Calculated properties

formula  symmetry  system  theory  remark  result
ordered HgS0.2Se0.4Te0.4(11-20)  #160  8.8 Å slab  DFT (PBE)  -  calculated band gap 0.79 eV
LaAuAl3(100)  #107  4.4 Å slab  DFT (PBE)  -  work function 4.10 eV
L1₁-ordered PtCu(10-10)  -  4.7 Å slab  DFT-LDA  -  work function 5.49 eV
spinel magnesium chromite  -  neutral Cr on the Mg site (Cr_Mg), 28-atom simulation cell  DFT (PBE)  not the ground state  net spin moment of the cell 28 μB; largest spin moment on one atom 2.907 μB
ordered Sn0.5Ge0.5Se0.5Te0.5  #6  two-dimensional (2D) nanosheet, 2L  rev-vdW-DF2  -  cleavage energy 0.50 J/m²
Ge2N2O(110)  #36  19.7 Å slab  MACE-MPA-0 (machine-learned potential)  -  surface energy 1.22 J/m²
HfZrSnS6  #156  Bi substitutional on Zr (Bi_Zr), on 1 of 4 sublattice sites  MACE-MPA-0+D3(BJ) (machine-learned potential)  -  substitution energy 4.64 eV
CsRbSnF6  #156  -  PET-MAD-S 1.6+D3(BJ) (machine-learned potential)  without LO-TO splitting  highest zone-center phonon 554 cm⁻¹
LiGaVS4  #74  -  MACE-MPA-0 (machine-learned potential)  -  volume 18.7 Å³ per atom
Sc3InAlN5  I4mm  (110) surface, 8.8 Å film  DFT-LDA  -  calculated smallest direct gap 0.928 eV
Hf3ZrSSe7  Cm  -  HSE06@PBE  -  calculated band gap 0.99 eV
ordered GeS0.25Se0.5Te0.25  #6  neutral vacant Se site (Va_Se) (site 2 of 2), 32-atom simulation cell  HSE06@PBE  -  calculated widest gap near the Fermi level 0.655 eV; calculated gap between filled and empty levels 0.655 eV
TiAlN2  P3m1  -  r2SCAN meta-GGA  -  calculated band gap 0.00 eV
GaAlNAs  P3m1  -  r2SCAN meta-GGA  -  density of states within about 0.2 eV of the Fermi level 0.108 states/eV per atom
MoPt2  Immm  (010) surface, 9.8 Å film  DFT (PBEsol)  -  work function 5.01 eV
In5Sn  #12  -  DFT (PBEsol)  -  volume 25.4 Å³ per atom
tetragonal silicon(IV) sulfide(110)  -  11.4 Å slab  PBE0@PBE  -  ionization energy 7.87 eV
FeNiSi2  P21  (001) surface, 13.4 Å film  PET-OMat-S (machine-learned potential)  -  surface energy 2.42 J/m²
TaWN2  P3m1  (11-20) surface, 4.5 Å film  r2SCAN meta-GGA  -  work function 3.35 eV
AgAuO  Cmme  Mg substituting for Au, 1 in 8  DFT (PBEsol)  -  mean distance from the doped site to its 2 nearest neighbours 1.963 Å; change in volume per atom -4.566 %
ordered RuP0.5As0.5(100)  #31  6.4 Å slab  DFT (PBEsol)  -  mean distance to the nearest neighbour 2.315 Å; distance between the film's outermost nuclei 5.230 Å; shortest distance between two atoms 2.216 Å
ScHgGaO4  #160  -  DFT-LDA  doubtful  mean electronic relative permittivity 5.816; long-wavelength refractive index (mean over directions) 2.412
ytterbium monotelluride  -  (001)-cut slab, ca. 12 Å thick, outermost ytterbium exchanged for lead  DFT (PBEsol)  4f levels left out  electron affinity 3.61 eV
AlNbCo6  #123  -  DFT-LDA  -  lattice constant a 3.543 Å; lattice constant c 6.893 Å